At the r2SCAN level, Ba1 Cu2 Sc1 Si2 (P-3m1) shows a mass per unit volume of 5.046 g/cm³, an average nearest-neighbour interatomic distance of 2.660 Å, a unit-cell parameter a of 4.216 Å, a lattice parameter c of 7.815 Å and a ⟨d⟩ from the Sc site to its 12 NNs of 2.793 Å. According to r2SCAN, LaCoSi2 (Cmcm) has a near-Fermi-level density of states (DOS, window half-width ≈ 0.2 eV) of 0.479 states/eV per atom, a degree of spin polarisation around EF of 13.22 % and a maximum local spin moment of 0.830 μB. According to r2SCAN, LaGaSe2 (P21) (+3% biaxial strain in the (001) plane, other dimensions held) has a calculated band-gap energy of 0.97 eV. According to optB88-vdW, Ge3 S3 Se2 Sn2 (R3m) (external pressure of 2 GPa) has a calculated band-gap energy of 0.37 eV.